{"formula": "rhombohedral SnLa2SrO6", "sg": "R-3, no. 148", "xc": "r²SCAN", "ab-plane hole mass [m_0]": 1.1, "hole effective mass along [001] [m_0]": 2.6}